Q: What does one-shot HSE06 on r2SCAN+rVV10 orbitals and geometries give for a free-standing (011) slab of polar orthorhombic (Pca21) ZrO2 with 8 cation layers (P ∥ c, 3 × (O → 2 F) per face, 38 Å² cell) (remark: not checked against measurements; the k-mesh can miss a band edge)?
A: The E_vac − E_CBM(bulk) at the positive polar face is 4.12 eV and the χ (bulk CBM, P⁻ surface) is 4.48 eV.

Task: estimate the HSE06 on r2SCAN+rVV10 geometries result for a free-standing (101) slab of polar orthorhombic (Pca21) Hf0.5Zr0.5O2 with 8 cation layers (polar axis c, Hf and Zr in alternating planes, +1.5% biaxial strain, 1 × (OH⁻ on the positive face and H⁺ on the negative face) per 38 Å² cell) (remark: not checked against measurements; sensitive to the arrangement of H; the k-mesh can miss a band edge).
Answer: E_vac − E_CBM(bulk) at the positive polar face 2.69 eV and χ (bulk CBM, P⁻ surface) 0.94 eV